[r2SCAN+rVV10] RuO4/Si(100)-(2×1)-H (one H bonded to each dimer atom), non-dissociative adsorption, θ = 0.85 nm⁻² (remark: not checked against measurements; the gap nearly closes, so it's sensitive to the cell and method; at best metastable, as a reacted form is lower in r2SCAN+rVV10; a bond of the surface opens): adsorption energy (negative if bound) = -3.32 eV
[rev-vdW-DF2//r2SCAN+rVV10] H2Se adsorbed on amorphous SiO2 with 4.1 OH per nm², coverage 0.69 per nm², intact (remark: the same calculation in r2SCAN+rVV10 missed its lab check; one small patch, and a learned potential made the glass; the surface is metastable, as it has a lower form): adsorption energy (negative if bound) = -0.49 eV
[r2SCAN+rVV10//rev-vdW-DF2] SiO on the (110) surface of molybdenum precovered with 10.7 oxygen atoms per nm², slab cell with a surface area of 1.12 nm² (remark: the same calculation in rev-vdW-DF2 missed its lab check on clean surfaces; the layer has a lower arrangement that the search missed): adsorption energy (negative if bound) = -3.17 eV, change in adsorption energy from the clean surface (positive if weaker) = 0.63 eV
[HSE06-D3//r2SCAN+rVV10] HCl adsorbed on chlorinated α-Al2O3(0001), with 5.1 terminal Cl and 5.1 bridging OH per nm², coverage 0.73 per nm², intact (remark: not checked against measurements): adsorption energy (negative if bound) = -0.21 eV
[rev-vdW-DF2//r2SCAN+rVV10] SiH3(NiPr2) adsorbed on a bare AlN(10-10) slab, non-dissociative adsorption, θ = 1.08 nm⁻² (remark: not checked against measurements; at best metastable, as a reacted form is lower in r2SCAN+rVV10): adsorption energy (negative if bound) = -1.43 eV
[ωB97M-V//r2SCAN+rVV10] ZrCp(NMe2)3 adsorbed on hydroxylated monoclinic HfO2(-111), with 2.3 terminal OH and 2.3 bridging OH per nm², coverage 0.76 per nm², intact (remark: not checked against measurements): adsorption energy (negative if bound) = -1.71 eV
[RPBE-D3//r2SCAN+rVV10] Pt(MeCp)Me3 adsorbed on hydroxylated anatase TiO2(001), with 4.7 terminal OH per nm², coverage 0.78 per nm², intact (remark: not checked against measurements; the real surface's reconstruction is left out): adsorption energy (negative if bound) = -0.83 eV
[rev-vdW-DF2] BH2N(C(CH3)(NCH3))(CH3) on a (10-11)-oriented Ru surface (remark: this method missed its lab check): adsorption energy (negative if bound) = -3.79 eV, formation energy (against BH3(g), NH3(g), CH4(g) and H2(g)) = -0.70 eV